Computed values

At the WC level, Cs2 F4 Rb1 Tl1 (P2/m) shows a theoretical energy band gap of 4.1 eV.